Calculated properties

Crystal  Case  Method  Lowest optical phonon at the zone centre (negative if imaginary) [cm⁻¹]  Mean electronic relative permittivity  Long-wavelength refractive index (mean over directions)  measured
ringwoodite (Mg2SiO4)  (110)-plane biaxial strain: +2%  r2SCAN  191.4  2.916  1.708  unstrained Mg2SiO4 (olivine): refractive index 1.651 (at 589 nm, mean index)